compound & functional & shortest Al-Ir distance (adsorbate Al, surface Ir) [angstrom] & nearest-neighbour distance from adsorbate Al to surface Al [angstrom] & shortest Cl-Ir distance (adsorbate Cl, surface Ir) [angstrom] & shortest F-Al distance (adsorbate F, surface Al) [angstrom] & r(Al–C) within the adsorbate [angstrom] & r(C–H) within the adsorbate [angstrom] \\
\hline
Al(CH₃)ClF adsorbed on the Al/Ir-terminated IrAl(110) surface & rev-vdW-DF2 & 2.48 & 2.86 & 2.54 & 1.88 & 1.95 & 1.10 \\